compound; case; method; remark; harmonic wavenumber [cm-1]; anharmonic wavenumber (Morse estimate) [cm-1]; harmonic wavenumber with D in place of H [cm-1]
Si(001)-2×1 surface without adsorbates; band of the Si-H stretch of SiH bonded to three Si (one mode per cell) at the reacting site after the step Si2H6(g) → Si2H5* + H* (at neighbouring atoms of two dimers in one row (bare Si and bare Ge)), 2.4 nm² cell; r²SCAN+rVV10; the product may have lower forms; 2147; 2066; 1544